DFT results

* CoFe$_{7}$ (I4/mmm, #139): r2SCAN meta-GGA nearest-neighbour Fe–Co distance 2.46 Å, distance between nearest iron atoms 2.46 Å
* SnCu$_{5}$Sc$_{12}$ (Immm, #71): r2SCAN meta-GGA distance between nearest copper atoms 2.40 Å, nearest-neighbour Sc–Cu distance 2.54 Å, nearest-neighbour Sc–Sn distance 3.12 Å
* RhPbCsF$_{6}$ (Imma, #74): r2SCAN meta-GGA nearest-neighbour Rh–F distance 1.98 Å, nearest-neighbour Pb–F distance 2.40 Å, nearest-neighbour Cs–F distance 3.02 Å
* IrY$_{3}$Si$_{3}$ (C2/m, #12): r2SCAN meta-GGA nearest-neighbour Ir–Si distance 2.42 Å, distance between nearest silicon atoms 2.54 Å, nearest-neighbour Y–Si distance 2.89 Å
* InRh$_{4}$La$_{2}$Sb$_{3}$ (P$\bar{4}$m2, #115): r2SCAN meta-GGA nearest-neighbour Rh–Sb distance 2.57 Å, nearest-neighbour Rh–In distance 2.66 Å, nearest-neighbour La–Sb distance 3.42 Å
* TlAgMnCl6 (P312): r2SCAN+U+rVV10 nearest-neighbour Mn–Cl distance 2.54 Å, nearest-neighbour Tl–Cl distance 2.64 Å, nearest-neighbour Ag–Cl distance 2.66 Å
* La7Pt16 (I-42m): r2SCAN meta-GGA distance between nearest platinum atoms 2.67 Å, nearest-neighbour La–Pt distance 3.03 Å
* YMnW2O8 (P-1): r2SCAN+U nearest-neighbour W–O distance 1.78 Å, nearest-neighbour Mn–O distance 2.07 Å, nearest-neighbour Y–O distance 2.18 Å